DFT results

- Hf(OEt)4 adsorbed on bare W(110), molecular adsorption, coverage 0.67 nm⁻²: vdW-DF2 shortest Hf(adsorbate)-W(surface) bond length 2.87 Å